* In3Ga2As4Sb (space group Cm), (010) surface, 4.2 Å film: LDA E_vac − E_VBM 5.2 eV